RbPbAs (#186), lead-site gold (Au_Pb), substituted fraction x = 1/8
functional: HSE06
remark: doubtful
calculated maximum gap around the Fermi energy: 0.302 eV
total spin magnetic moment of the cell: 0.000 μB
largest atomic spin magnetic moment: 0.000 μB

La8Sn5P (#82)
functional: r²SCAN+SOC
D(E) averaged from about 0.4 eV below to about 0.4 eV above E_F: 0.661 states/eV per atom

Ba2HfSe4 (#11)
functional: HSE06
calculated band gap E_g: 3.0 eV

AgAuCuSn (#11)
functional: r2SCAN
D(E) averaged from about 0.2 eV below to about 0.2 eV above E_F: 0.279 states/eV per atom

AuInSb (F-43m), (110) surface, 7.1 Å film
functional: PBEsol
workfunction: 4.5 eV

MgPdAuZn(110) slab (#216), film 11.1 angstroms in thickness
functional: HSE06
remark: doubtful: it includes the strain energy of another functional's geometry
γ_surf: 1.0 J/m^2

TiSn3S4Se4 (#6)
functional: optB86b-vdW
calculated energy gap between occupied and unoccupied states: 0.000 eV

VCr2Pt8 (#71)
functional: HSE06
remark: doubtful: it includes the strain energy of another functional's geometry
E_form: -0.4 eV atom⁻¹

CaInClBr2(110) slab (#63), film 12.2 angstroms in thickness
functional: PBEsol
γ_surf: 0.3 J/m^2

Ga2AlB3As6 (#8), neutral boron vacancy (V_B) (site 3 of 3), 48-atom supercell, referenced to the pure elements
functional: PBEsol+D3(BJ)
remark: doubtful: it includes the strain energy of another functional's geometry
energy of formation: 1.4 eV

Y2Pt9Ag (#123)
functional: PBEsol
lattice parameter a: 4.020 Å
unit-cell parameter c: 12.10 Å

Zr6NO (#163)
functional: LDA
D(E) averaged from about 0.4 eV below to about 0.4 eV above E_F: 0.722 states/eV per atom